r2SCAN run on SrMg2Ga2N4 (space group C2/m), (10-2) surface finished: surface energy per unit area = 1.15 J m-2
r2SCAN run on Ta2Ni3Ga (0001) (space group No. 194) finished: surface energy per unit area = 2.27 J m-2
r2SCAN run on Ba2NbVO6 (space group I4/mmm), (001) surface finished: surface energy per unit area = 1.18 J m-2
r2SCAN run on CaPdBi (space group Pnma), (101) surface finished: surface energy per unit area = 0.65 J m-2
r2SCAN run on Ti6SiN4 (130) (space group No. 63) finished: surface energy per unit area = 1.56 J m-2
r2SCAN run on LuGa(BO3)2 (2-1-16) (space group No. 148) finished: surface energy per unit area = 1.09 J m-2
r2SCAN run on CaPd3P2 (311) (space group No. 12) finished: surface energy per unit area = 0.99 J m-2
r2SCAN run on Cs2LiTlF6 (110) (space group No. 225) finished: surface energy per unit area = 0.31 J m-2
r2SCAN+rVV10 run on In2AlPS3 (10-1) (space group No. 8) (remark: may be polar) finished: surface energy per unit area = 0.61 J m-2
r2SCAN+rVV10 run on BeCdSn2P4 (123) (space group No. 82) (remark: may be polar) finished: surface energy per unit area = 1.00 J m-2
r2SCAN run on beta-Li3TaO4 (021) finished: surface energy per unit area = 0.88 J m-2
r2SCAN run on Ca2Cu6As5 (107) (space group No. 139) finished: surface energy per unit area = 0.41 J m-2